DFT results

Compound, Symmetry, Case, Functional, Remark, Result
Cd-In compound CdIn₂, Fm3̄m, -, BLYP+SOC, doubtful, ⟨vF⟩ 11.36 10⁵ m/s
titanium aluminide (TiAl), P6̄m2, (0001) plane strained biaxially by +1%, DFT-LDA, without LO-TO splitting, top zone-centre optical mode 350 cm^-1
Ge₃Si₁₁, R3m, [0001] axis strained uniaxially by -1%, PBE0, -, theoretical minimum vertical band gap 2.373 eV
cobalt monogermanide (CoGe), Pm3̄m, -, r²SCAN, -, "near-Fermi-level density of states (DOS, window half-width ≈ 0.2 eV) 0.257 states/eV per atom; degree of spin polarisation around EF 30.80 %; max. atomic spin moment ms 0.979 μB"